1. Cs2AgVCl6 in C2/m: r2SCAN+U+rVV10 largest sphere-integrated spin magnetic moment 1.77 Bohr magnetons
2. Ca₄AsPO in I4mm, no. 107: DFT-r2SCAN m_e* in the ab plane 0.25 m_e, electron mass parallel to the c-axis 1.1 m_e
3. Rb3NdBi2S6 in C2/m: r2SCAN+rVV10 shortest Bi–S bond length 2.85 angstrom, shortest Nd–S bond length 2.86 angstrom, shortest Rb–S bond length 3.30 angstrom
4. Eu₃Al₂As₄ in C2/c, no. 15: r2SCAN+rVV10 saturation magnetization 1.08 T, P(E_F) 100 %
5. CrGeS3 in P21/m: r2SCAN+rVV10 magnetic moment 0.00 μB/atom
6. GdOs₂B₂ in Fddd, no. 70: DFT-r2SCAN B NQCC (absolute value) 1.37 MHz, B NQR frequency ν_NQR (highest line) 0.728 MHz
7. Cu₂VBr₆ in C2/c, no. 15: r2SCAN+U+rVV10 magnetic moment 0.11 μB/atom
8. AcMnAsO₆ in P312, no. 149: r2SCAN+U basal-plane hole effective mass 9.1 m_e, hole mass parallel to the c-axis 9.0 m_e
9. Ag₄OF₃ in C2/m, no. 12: DFT-r2SCAN avg. Bader charge (Ag) 0.79 e, avg. Bader charge (O) -0.95 e, avg. Bader charge (F) -0.74 e
10. YAgAu3 in P21/m: DFT-r2SCAN avg. Bader charge (Y) 1.82 e, avg. Bader charge (Ag) -0.03 e, avg. Bader charge (Au) -0.60 e
11. Sc₄Ni₂CuZn in R3̄m, no. 166: DFT-r2SCAN bulk modulus B_0 102 GPa
12. AcZn₂AlSi in Imm2, no. 44: DFT-r2SCAN DOS at the Fermi level 0.24 per eV per atom
13. CaThV₂O₈ in I4̄m2, no. 119: DFT-r2SCAN occupation n_2p per O atom 4.8, DOS-weighted average of E − E_VBM over occupied O 2p states -1.80 eV
14. PdAu₂Bi₄ in R3̄m, no. 166: r2SCAN+rVV10 unscreened Drude plasma energy 6.17 eV, lowest unscreened intraband plasma energy over electric-field directions 5.92 eV, lowest plasmon excitation energy 11.00 eV, −ε_1/ε_2 at 633 nm 0.69, solar-weighted absorptance of an optically thick sample 28 %, daylight transmittance of a 10 nm film 22 %
15. SrMg₂ZnGa in I4mm, no. 107: DFT-r2SCAN shortest Zn–Ga bond length 2.51 angstrom, shortest Mg–Ga bond length 2.80 angstrom, shortest Sr–Ga bond length 3.44 angstrom
16. Na2MgSnSe4 in C2: r2SCAN+rVV10 avg. Bader charge (Na) 0.86 e, avg. Bader charge (Mg) 1.66 e, avg. Bader charge (Sn) 1.31 e, avg. Bader charge (Se) -1.17 e
17. Sr₃Mg₄In₂ in C2/m, no. 12: DFT-r2SCAN spectral reflectance R(λ) at 450 nm 47 %, spectral reflectance R(λ) at 550 nm 53 %, spectral reflectance R(λ) at 633 nm 64 %, spectral reflectance R(λ) at 650 nm 66 %
18. Y₃Mg₂Pt₃In in Amm2, no. 38: DFT-r2SCAN unscreened Drude plasma energy 3.58 eV, lowest unscreened intraband plasma energy over electric-field directions 2.60 eV, lowest plasmon excitation energy 12.04 eV, −ε_1/ε_2 at 633 nm 0.06, solar-weighted absorptance of an optically thick sample 41 %, daylight transmittance of a 10 nm film 29 %
19. Rh3Sb2As2 in P21/c: DFT-r2SCAN V_zz(Sb) 19.2 ×10²¹ V/m², EFG asymmetry parameter η at the Sb site 0.34, Sb NQCC (absolute value) 252 MHz, Sb NQR frequency ν_NQR (highest line) 74.0 MHz, V_zz(As) 16.4 ×10²¹ V/m², EFG asymmetry parameter η at the As site 0.52
20. Pt3Sb2 in P-3m1: DFT-r2SCAN average volume per atom 20.0 Å3/atom
21. Na₂CuPuCl₈ in P1̄, no. 2: r2SCAN+rVV10 shifted to the HSE06 gap refractive index at 589 nm in a direction 24° from the b axis 1.78, refractive index at 589 nm in a direction 45° from the a axis 1.94, refractive index (589 nm, 26° from c) 2.03
22. HfZrSe6 in Pm: r2SCAN+rVV10 occupation n_5d per Hf atom 2.8, occupation n_4d per Zr atom 2.8, occupation n_4p per Se atom 4.3, DOS-weighted average of E − E_VBM over occupied Se 4p states -2.88 eV
23. Na6Ca3U2O12 in C2: DFT-r2SCAN mean atoms-in-molecules (AIM) basin volume for Na 8.6 Å^3, mean atoms-in-molecules (AIM) basin volume for Ca 11.7 Å^3, mean atoms-in-molecules (AIM) basin volume for U 14.4 Å^3, mean atoms-in-molecules (AIM) basin volume for O 17.4 Å^3
24. Sr₃Au₃Ga in C2/m, no. 12: DFT-r2SCAN formation energy per atom -0.75 eV/atom
25. Ca₃Ni₇In₂ in R3̄m, no. 166: DFT-r2SCAN ρλ product along the least favorable axis 20.2 ×10⁻¹⁶ Ω m²
26. SrCuSbS₃ in P2₁/m, no. 11: r2SCAN+SOC valence-band spin-splitting energy 0.00 meV, k-linear spin-splitting coefficient of the valence band 0.00 eV Å, spin-splitting energy ΔE (CB) 0.00 meV, SOC-induced spin-splitting parameter α (conduction band) 0.00 eV Å
27. Pb₂Cu(AsO₄)₂ in C2/m, no. 12: DFT-r2SCAN calculated electronic band gap 1.79 eV
28. Sc₃MnPd₂ in Pmmm, no. 47: DFT-r2SCAN Sc 3d PDOS at E_F (states/eV/Sc atom) 0.69, Mn 3d PDOS at E_F (states/eV/Mn atom) 0.61, Pd 4d PDOS at E_F (states/eV/Pd atom) 0.16
29. La2CeBr6 in C2/m: DFT-HSE06 (remark: HSE06 closes the semilocal gap, though in our runs on magnetic salts it nearly always widened so narrow a gap, so its electrons may have settled in another state) calculated electronic band gap 0.00 eV
30. Ag₄Au₇Ge in P1̄, no. 2: DFT-r2SCAN avg. Bader charge (Ag) 0.24 e, avg. Bader charge (Au) -0.22 e, avg. Bader charge (Ge) 0.60 e
31. Li4Dy3ScSe8 in R-3m: DFT-HSE06 (remark: 4f levels left out) calculated electronic band gap 2.22 eV
32. Ba₄ONF₂ in P2/m, no. 10: DFT-r2SCAN formation energy per atom -2.41 eV/atom